According to r2SCAN, SrVRuAs2 (I-4m2) has a magnetic moment per atom of 0.0 Bohr magnetons per atom. According to r2SCAN+U+rVV10, KAgMnBr4 (No. 11) has a magnetic moment per atom of 0.0 Bohr magnetons per atom.